compound; symmetry; case; functional; Au vacancy migration barrier along the lowest-energy path (machine-learning potential) [eV]
tetragonal BaAu2O2; I41/amd; ion: Au, by: vacancy, directions: 1; a learned potential (on structures that it relaxed and DFT didn't); 0.89